Relaxed structures from a DFT study of Nb on Mo's site beside Cl on S's site in free-standing monolayer 2H-MoS2

They can include metastable forms and reference structures, such as a clean host or a free molecule. Learned potentials proposed many of the starting structures, and made any amorphous part.

A slab (ClMo35NbS71, charge -1, net moment 1 μB), relaxed in HSE06:
108
Lattice="18.902 0 0 -9.451 16.3696 0 0 0 19" pbc="T T F"
S 3.198 1.799 7.796
S 6.32 1.81 7.822
S 9.458 1.816 7.831
S 12.603 1.82 7.845
S 7.883 4.547 7.824
S 11.03 4.549 7.838
S 1.567 4.597 7.794
S 4.731 4.55 7.816
S -0.012 7.275 7.841
S 3.15 7.297 7.814
S 6.303 7.282 7.823
S 9.454 7.28 7.834
S 12.603 7.277 7.844
S -4.723 10.001 7.844
S -1.577 10.001 7.84
S 1.571 10.007 7.83
S 4.723 10.011 7.827
S 7.877 10.01 7.836
S 11.027 10.007 7.843
S -6.297 12.727 7.848
S -3.147 12.726 7.839
S 0.001 12.729 7.834
S 3.149 12.734 7.834
S 6.297 12.732 7.842
S -4.717 15.449 7.84
S -1.568 15.453 7.831
S 1.577 15.458 7.835
S 4.724 15.465 7.85
S 15.758 1.832 7.878
S -0.007 1.857 7.894
S -1.595 4.533 7.874
S 14.176 4.549 7.856
S -3.152 7.272 7.851
S 9.452 12.738 7.858
S -7.868 15.446 7.851
S 7.862 15.454 7.859
Mo 1.667 2.764 9.294
Mo 15.729 0.005 9.415
Mo 4.745 2.721 9.361
Mo 7.882 2.727 9.373
Mo 11.022 2.728 9.384
Mo 14.161 2.732 9.406
Mo 17.29 2.746 9.448
Mo -0.011 5.463 9.392
Mo 3.154 5.48 9.352
Mo 6.304 5.46 9.364
Mo 9.45 5.458 9.378
Mo 12.596 5.46 9.394
Mo 15.742 5.465 9.411
Mo -4.726 8.187 9.394
Mo -1.575 8.19 9.393
Mo 1.576 8.19 9.376
Mo 4.724 8.19 9.369
Mo 7.874 8.187 9.377
Mo 11.025 8.186 9.387
Mo -6.295 10.908 9.392
Mo -3.146 10.911 9.39
Mo 0 10.913 9.383
Mo 3.147 10.913 9.378
Mo 6.293 10.909 9.382
Mo 9.45 10.911 9.392
Mo -7.863 13.625 9.407
Mo -4.714 13.634 9.39
Mo -1.57 13.638 9.383
Mo 1.573 13.639 9.382
Mo 4.718 13.638 9.39
Mo 7.861 13.623 9.404
Mo -6.278 16.366 9.393
Mo -3.136 16.365 9.378
Mo 0.002 16.366 9.38
Mo 3.141 16.366 9.39
Nb 9.452 16.359 9.45
S 3.16 1.826 10.913
S 6.308 1.82 10.92
S 9.447 1.817 10.927
S 12.581 1.815 10.94
S 1.6 4.54 10.897
S 7.87 4.548 10.919
S 11.015 4.548 10.932
S 4.724 4.551 10.9
S -3.153 7.29 10.947
S 0.007 7.282 10.934
S 3.154 7.278 10.917
S 6.296 7.273 10.917
S 9.444 7.275 10.927
S 12.595 7.279 10.938
S -4.721 10.004 10.94
S -1.57 10.007 10.938
S 1.576 10.002 10.927
S 4.719 9.999 10.925
S 7.869 9.999 10.93
S 11.026 10.001 10.937
S -6.284 12.719 10.944
S -3.14 12.73 10.937
S 0.002 12.73 10.931
S 3.143 12.726 10.932
S 6.283 12.714 10.94
S 9.45 12.723 10.944
S -4.704 15.458 10.934
S -1.569 15.458 10.929
S 1.567 15.455 10.933
S 4.702 15.452 10.946
S 15.705 1.819 10.966
S -1.583 4.583 10.962
S 14.159 4.555 10.952
S -7.819 15.43 10.981
S 7.821 15.417 10.984
Cl -0.147 1.786 11.206

A slab (ClMo35NbS71, charge -2), relaxed in HSE06:
108
Lattice="18.902 0 0 -9.451 16.3696 0 0 0 19" pbc="T T F"
S 1.578 4.64 7.648
S 3.193 1.792 7.673
S 6.323 1.805 7.719
S 9.46 1.814 7.746
S 7.891 4.546 7.733
S 4.739 4.554 7.704
S -0.012 7.292 7.734
S 3.157 7.312 7.708
S 6.31 7.287 7.729
S 1.571 10.021 7.735
S 4.727 10.019 7.738
S -0.002 12.734 7.748
S -4.726 15.449 7.75
S -1.569 15.452 7.744
S -0.033 1.839 7.794
S 12.608 1.815 7.77
S 15.781 1.828 7.836
S -1.585 4.494 7.809
S 11.04 4.545 7.762
S 14.19 4.54 7.787
S -3.145 7.253 7.777
S 9.462 7.279 7.753
S 12.611 7.271 7.77
S -4.722 9.998 7.767
S -1.581 10.007 7.754
S 7.882 10.014 7.757
S 11.031 10.007 7.769
S -6.305 12.732 7.776
S -3.152 12.729 7.758
S 3.15 12.741 7.751
S 6.298 12.738 7.765
S 9.453 12.742 7.786
S -7.895 15.456 7.788
S 1.578 15.459 7.754
S 4.729 15.467 7.778
S 7.872 15.466 7.814
Mo 1.634 2.813 9.107
Mo 4.739 2.72 9.241
Mo 3.154 5.487 9.234
Mo 3.163 0.004 9.296
Mo 7.877 2.725 9.281
Mo 11.021 2.723 9.306
Mo 14.156 2.728 9.338
Mo -3.147 5.448 9.342
Mo 0.028 5.472 9.269
Mo 6.305 5.46 9.263
Mo 9.453 5.455 9.294
Mo 12.605 5.454 9.32
Mo -4.718 8.181 9.317
Mo -1.569 8.193 9.303
Mo 1.578 8.199 9.271
Mo 4.726 8.194 9.273
Mo 7.877 8.186 9.291
Mo 11.03 8.184 9.31
Mo -6.292 10.908 9.316
Mo -3.145 10.914 9.308
Mo 0 10.917 9.294
Mo 3.146 10.917 9.289
Mo 6.292 10.91 9.3
Mo 9.452 10.911 9.316
Mo -7.87 13.629 9.339
Mo -4.716 13.64 9.309
Mo -1.573 13.64 9.298
Mo 1.57 13.64 9.299
Mo 4.714 13.637 9.314
Mo 7.859 13.617 9.334
Mo -3.141 16.368 9.284
Mo -0.002 16.366 9.296
Mo 3.138 16.362 9.316
Nb -0.003 0.023 9.421
Mo 17.334 2.701 9.419
Mo 6.27 16.364 9.359
S 6.285 1.825 10.821
S 9.436 1.816 10.842
S 3.089 1.868 10.763
S 1.594 4.518 10.777
S 4.714 4.545 10.782
S 7.863 4.546 10.825
S 0.022 7.276 10.826
S 3.149 7.273 10.812
S 6.292 7.268 10.821
S 9.444 7.271 10.844
S 1.577 10.001 10.833
S 4.715 9.995 10.836
S 7.867 9.995 10.848
S -0.001 12.73 10.846
S 3.137 12.722 10.849
S -4.714 15.475 10.841
S -1.578 15.462 10.841
S 12.573 1.81 10.869
S 15.695 1.812 10.902
S 11.015 4.544 10.852
S 14.17 4.549 10.883
S -1.533 4.586 10.883
S -3.135 7.283 10.864
S 12.603 7.277 10.861
S -4.715 10.002 10.861
S -1.565 10.008 10.851
S 11.029 9.999 10.86
S -6.281 12.723 10.867
S -3.142 12.735 10.855
S 6.278 12.708 10.865
S 9.449 12.72 10.875
S -7.807 15.439 10.914
S 4.69 15.443 10.88
S 7.81 15.397 10.922
S 1.559 15.453 10.852
Cl -0.303 1.68 11.352

A slab (ClMo35NbS71, charge +1, net moment 1 μB), relaxed in rev-vdW-DF2:
108
Lattice="19.0201 0 0 -9.5101 16.4719 0 0 0 19" pbc="T T F"
S 3.169 1.848 7.899
S 6.338 1.835 7.881
S 9.51 1.836 7.875
S 12.682 1.835 7.881
S 15.851 1.848 7.899
S 0 1.876 7.918
S -1.597 4.571 7.895
S 1.597 4.571 7.895
S 4.757 4.583 7.887
S 7.927 4.579 7.877
S 11.093 4.579 7.877
S 14.263 4.583 7.886
S -3.173 7.32 7.88
S 0 7.314 7.884
S 3.173 7.32 7.88
S 6.339 7.321 7.877
S 9.51 7.325 7.877
S 12.681 7.321 7.877
S -4.751 10.065 7.875
S -1.582 10.06 7.874
S 1.582 10.06 7.874
S 4.751 10.065 7.875
S 7.927 10.065 7.877
S 11.093 10.065 7.877
S -6.327 12.801 7.876
S -3.168 12.809 7.874
S 0 12.811 7.872
S 3.168 12.809 7.874
S 6.327 12.801 7.876
S 9.51 12.818 7.89
S -7.905 15.538 7.876
S 7.906 15.538 7.876
S -4.748 15.564 7.881
S -1.581 15.557 7.872
S 1.581 15.557 7.872
S 4.748 15.564 7.881
Mo 6.352 -0.001 9.446
Mo 9.51 0.005 9.442
Mo 12.668 -0.001 9.445
Mo 7.925 2.748 9.446
Mo 11.095 2.748 9.446
Mo 6.347 5.494 9.45
Mo 9.51 5.497 9.446
Mo 12.673 5.494 9.45
Mo -4.756 8.24 9.446
Mo -1.588 8.234 9.448
Mo 1.588 8.234 9.448
Mo 4.756 8.24 9.446
Mo 7.921 8.235 9.445
Mo 11.099 8.235 9.445
Mo -3.163 10.977 9.443
Mo 0 10.982 9.442
Mo 3.163 10.977 9.443
Mo 6.339 10.973 9.445
Mo 9.51 10.987 9.447
Mo 12.681 10.973 9.445
Mo -4.749 13.729 9.445
Mo -1.586 13.725 9.441
Mo 1.586 13.725 9.441
Mo 4.749 13.729 9.445
Mo 3.18 0.005 9.455
Mo 15.84 0.005 9.455
Mo 1.613 2.769 9.477
Mo 4.764 2.757 9.459
Mo 14.256 2.757 9.459
Mo 17.408 2.77 9.477
Mo -3.175 5.5 9.46
Mo 0 5.489 9.458
Mo 3.175 5.5 9.46
Mo -7.897 13.704 9.454
Mo 7.897 13.704 9.454
Nb 9.51 16.465 9.467
S 3.197 1.833 11.028
S 6.352 1.83 11.017
S 9.51 1.833 11.013
S 12.669 1.83 11.017
S 15.823 1.833 11.028
S -1.598 4.602 11.034
S 1.599 4.602 11.034
S 4.768 4.588 11.026
S 7.931 4.578 11.016
S 11.089 4.578 11.016
S 14.252 4.588 11.026
S -3.175 7.334 11.021
S 0 7.325 11.019
S 3.175 7.334 11.021
S 6.341 7.325 11.017
S 9.51 7.325 11.013
S 12.679 7.325 11.017
S -4.75 10.067 11.013
S -1.581 10.067 11.013
S 1.581 10.067 11.013
S 4.75 10.067 11.013
S 7.925 10.064 11.014
S 11.095 10.064 11.014
S -6.319 12.795 11.018
S -3.165 12.808 11.011
S 0 12.812 11.009
S 3.164 12.808 11.011
S 6.319 12.795 11.018
S 9.51 12.81 11.013
S -7.884 15.524 11.039
S 7.884 15.525 11.039
S -4.739 15.558 11.016
S -1.578 15.554 11.012
S 1.578 15.554 11.012
S 4.739 15.558 11.016
Cl 0 1.868 11.128

A slab (ClMo35NbS71), relaxed in rev-vdW-DF2:
108
Lattice="19.0201 0 0 -9.5101 16.4719 0 0 0 19" pbc="T T F"
S 3.165 1.844 7.901
S 6.338 1.834 7.882
S 9.51 1.832 7.876
S 12.682 1.834 7.883
S 15.854 1.844 7.902
S -0.001 1.866 7.923
S -1.597 4.569 7.898
S 1.597 4.569 7.897
S 4.755 4.579 7.887
S 7.925 4.579 7.878
S 11.095 4.579 7.878
S 14.264 4.578 7.889
S -3.171 7.319 7.883
S 0 7.31 7.886
S 3.171 7.319 7.882
S 6.341 7.322 7.878
S 9.51 7.323 7.876
S 12.679 7.322 7.879
S -4.752 10.063 7.876
S -1.584 10.06 7.876
S 1.584 10.061 7.876
S 4.752 10.064 7.875
S 7.925 10.067 7.878
S 11.095 10.067 7.878
S -6.336 12.805 7.88
S -3.169 12.809 7.875
S 0 12.808 7.873
S 3.169 12.809 7.876
S 6.335 12.805 7.88
S 9.51 12.813 7.89
S -7.905 15.539 7.874
S 7.904 15.539 7.875
S -4.752 15.559 7.883
S -1.584 15.556 7.874
S 1.585 15.556 7.875
S 4.752 15.559 7.885
Mo 6.347 -0.001 9.447
Mo 9.51 -0.001 9.443
Mo 12.673 -0.001 9.448
Mo 7.927 2.748 9.445
Mo 11.093 2.748 9.446
Mo 6.344 5.495 9.449
Mo 9.51 5.494 9.445
Mo -4.755 8.237 9.447
Mo -1.586 8.234 9.449
Mo 1.586 8.234 9.449
Mo 4.755 8.237 9.446
Mo 7.925 8.237 9.445
Mo 11.095 8.237 9.445
Mo -6.334 10.975 9.446
Mo -3.167 10.978 9.444
Mo 0 10.978 9.443
Mo 3.167 10.978 9.444
Mo 6.334 10.976 9.446
Mo 9.51 10.979 9.448
Mo -4.75 13.722 9.447
Mo -1.583 13.724 9.442
Mo 1.583 13.724 9.442
Mo 4.75 13.722 9.448
Mo 3.183 0.005 9.458
Mo 15.837 0.005 9.459
Mo 1.608 2.769 9.478
Mo 4.763 2.751 9.459
Mo 14.257 2.751 9.461
Mo 17.411 2.769 9.479
Mo -3.176 5.5 9.462
Mo 0 5.484 9.46
Mo 3.176 5.5 9.461
Mo 12.676 5.495 9.45
Mo -7.913 13.71 9.457
Mo 7.912 13.711 9.457
Nb 9.51 16.446 9.472
S 3.194 1.831 11.029
S 6.352 1.829 11.017
S 9.51 1.829 11.012
S 12.667 1.829 11.018
S 15.826 1.831 11.031
S -1.599 4.601 11.036
S 1.6 4.601 11.035
S 4.767 4.584 11.025
S 7.929 4.578 11.014
S 11.09 4.578 11.015
S 14.252 4.585 11.026
S -3.174 7.334 11.022
S 0 7.323 11.02
S 3.175 7.333 11.021
S 6.343 7.326 11.015
S 9.51 7.323 11.013
S 12.677 7.326 11.016
S -4.751 10.066 11.015
S -1.583 10.067 11.013
S 1.583 10.066 11.013
S 4.751 10.065 11.014
S 7.923 10.065 11.014
S 11.097 10.065 11.014
S -6.327 12.797 11.019
S -3.164 12.808 11.012
S 0 12.809 11.01
S 3.164 12.808 11.012
S 6.327 12.797 11.019
S 9.51 12.803 11.018
S -7.881 15.524 11.049
S 7.882 15.524 11.049
S -4.741 15.553 11.017
S -1.58 15.553 11.012
S 1.58 15.553 11.012
S 4.741 15.553 11.019
Cl 0 1.861 11.127

A slab (ClMo35NbS71, charge -1, net moment 1 μB), relaxed in rev-vdW-DF2:
108
Lattice="19.0201 0 0 -9.5101 16.4719 0 0 0 19" pbc="T T F"
S 3.183 1.836 7.871
S 6.343 1.83 7.868
S 9.51 1.829 7.862
S 12.677 1.83 7.868
S 15.837 1.836 7.87
S 0 1.882 7.913
S -1.594 4.581 7.874
S 1.595 4.581 7.874
S 4.758 4.575 7.871
S 7.927 4.577 7.864
S 11.093 4.577 7.863
S 14.262 4.575 7.871
S -3.172 7.321 7.865
S 0 7.314 7.869
S 3.172 7.321 7.865
S 6.341 7.321 7.863
S 9.51 7.324 7.863
S 12.679 7.321 7.863
S -4.752 10.066 7.862
S -1.584 10.065 7.861
S 1.583 10.064 7.861
S 4.752 10.065 7.861
S 7.925 10.07 7.864
S 11.095 10.07 7.864
S -6.334 12.809 7.867
S -3.168 12.809 7.861
S 0 12.809 7.86
S 3.167 12.809 7.86
S 6.334 12.808 7.867
S 9.51 12.818 7.877
S -7.907 15.545 7.863
S 7.907 15.545 7.863
S -4.749 15.557 7.869
S -1.582 15.554 7.861
S 1.582 15.554 7.861
S 4.749 15.557 7.869
Mo 3.188 0.005 9.444
Mo 15.833 0.005 9.443
Mo 4.764 2.742 9.442
Mo 7.931 2.746 9.431
Mo 11.089 2.746 9.431
Mo 14.256 2.742 9.442
Mo 1.65 2.766 9.443
Mo 17.37 2.766 9.442
Mo 0 5.489 9.439
Mo 3.178 5.498 9.439
Mo 6.345 5.492 9.432
Mo 9.51 5.493 9.43
Mo 12.675 5.492 9.432
Mo 15.842 5.498 9.439
Mo -4.758 8.238 9.43
Mo -1.582 8.239 9.431
Mo 1.582 8.239 9.431
Mo 4.758 8.238 9.43
Mo 7.924 8.239 9.429
Mo 11.096 8.239 9.429
Mo -6.335 10.977 9.431
Mo -3.167 10.981 9.429
Mo 0 10.98 9.428
Mo 3.167 10.981 9.429
Mo 6.335 10.977 9.43
Mo 9.51 10.981 9.434
Mo -7.913 13.715 9.443
Mo -4.744 13.723 9.433
Mo -1.584 13.724 9.428
Mo 1.584 13.724 9.428
Mo 4.744 13.723 9.432
Mo 7.913 13.715 9.443
Mo -3.16 16.467 9.433
Mo 0 16.469 9.429
Mo 3.16 16.468 9.432
Nb 9.51 16.453 9.462
S 3.201 1.823 11.021
S 6.353 1.827 11.002
S 9.51 1.827 10.997
S 12.667 1.827 11.001
S 15.819 1.823 11.021
S -1.605 4.596 11.005
S 1.605 4.596 11.005
S 4.766 4.58 11.003
S 7.929 4.577 10.998
S 11.091 4.577 10.998
S 14.254 4.58 11.003
S -3.174 7.332 11
S 0 7.323 10.999
S 3.174 7.332 11
S 6.342 7.324 10.997
S 9.51 7.324 10.996
S 12.678 7.323 10.997
S -4.751 10.065 10.997
S -1.583 10.068 10.997
S 1.583 10.068 10.997
S 4.751 10.065 10.997
S 7.923 10.067 10.998
S 11.097 10.067 10.998
S -6.325 12.8 11.003
S -3.163 12.807 10.999
S 0 12.809 10.995
S 3.163 12.807 10.998
S 6.325 12.8 11.002
S 9.51 12.807 11.002
S -7.881 15.528 11.034
S 7.881 15.528 11.034
S -4.739 15.552 11.002
S -1.579 15.552 10.998
S 1.579 15.552 10.998
S 4.739 15.552 11.002
Cl 0 1.859 11.14

A slab (ClMo35NbS71, charge -2, net moment 2 μB), relaxed in rev-vdW-DF2:
108
Lattice="19.0201 0 0 -9.5101 16.4719 0 0 0 19" pbc="T T F"
S 3.184 1.83 7.869
S 6.343 1.829 7.868
S 9.51 1.828 7.863
S 12.677 1.829 7.869
S 15.836 1.829 7.869
S -0.001 1.881 7.91
S -1.596 4.581 7.873
S 1.595 4.58 7.873
S 4.758 4.574 7.868
S 7.926 4.575 7.864
S 11.095 4.575 7.864
S 14.262 4.574 7.87
S -3.171 7.319 7.867
S 0 7.312 7.87
S 3.171 7.319 7.867
S 6.342 7.319 7.865
S 9.51 7.323 7.866
S 12.679 7.319 7.865
S -4.754 10.065 7.864
S -1.585 10.063 7.864
S 1.585 10.063 7.864
S 4.754 10.065 7.863
S 7.925 10.069 7.866
S 11.095 10.068 7.866
S -6.336 12.807 7.87
S -3.168 12.807 7.863
S 0 12.809 7.864
S 3.168 12.807 7.863
S 6.336 12.807 7.87
S 9.51 12.817 7.881
S -7.91 15.544 7.86
S 7.909 15.544 7.861
S -4.75 15.556 7.868
S -1.584 15.553 7.862
S 1.584 15.554 7.863
S 4.751 15.556 7.869
Mo 4.76 2.744 9.44
Mo 7.932 2.747 9.43
Mo 11.088 2.747 9.43
Mo 14.26 2.743 9.441
Mo 1.651 2.762 9.438
Mo 17.368 2.763 9.438
Mo 0 5.485 9.438
Mo 3.18 5.492 9.437
Mo 6.343 5.488 9.431
Mo 9.51 5.488 9.429
Mo 12.677 5.488 9.431
Mo 15.84 5.492 9.438
Mo -1.579 8.238 9.432
Mo 1.579 8.238 9.431
Mo 4.761 8.24 9.43
Mo 7.921 8.24 9.43
Mo 11.099 8.24 9.43
Mo 14.26 8.24 9.43
Mo -6.336 10.973 9.431
Mo -3.168 10.977 9.43
Mo 0 10.975 9.429
Mo 3.168 10.977 9.43
Mo 6.336 10.973 9.432
Mo 9.51 10.977 9.435
Mo -7.913 13.721 9.443
Mo -4.744 13.727 9.432
Mo -1.588 13.725 9.428
Mo 1.588 13.725 9.428
Mo 4.744 13.727 9.433
Mo 7.913 13.721 9.443
Mo -6.326 16.47 9.442
Mo -3.164 16.465 9.431
Mo 0 16.467 9.428
Mo 3.164 16.465 9.432
Mo 6.327 16.47 9.443
Nb 9.51 16.452 9.459
S 3.201 1.819 11.017
S 6.352 1.826 10.998
S 9.51 1.827 10.994
S 12.668 1.825 10.999
S 15.82 1.819 11.018
S -1.606 4.591 11.001
S 1.607 4.591 11.001
S 4.765 4.579 11.001
S 7.928 4.575 10.995
S 11.092 4.575 10.996
S 14.255 4.579 11.002
S -3.173 7.328 10.997
S 0 7.319 10.998
S 3.173 7.328 10.997
S 6.342 7.32 10.994
S 9.51 7.322 10.993
S 12.678 7.32 10.995
S -4.752 10.065 10.997
S -1.584 10.066 10.996
S 1.584 10.065 10.996
S 4.752 10.064 10.997
S 7.923 10.065 10.997
S 11.097 10.065 10.997
S -6.326 12.8 11.001
S -3.164 12.806 10.997
S 0 12.809 10.992
S 3.164 12.805 10.997
S 6.326 12.799 11.001
S 9.51 12.808 10.999
S -7.883 15.529 11.035
S 7.884 15.528 11.035
S -4.741 15.553 11.001
S -1.581 15.552 10.995
S 1.581 15.552 10.996
S 4.741 15.553 11.002
Cl 0.001 1.859 11.14
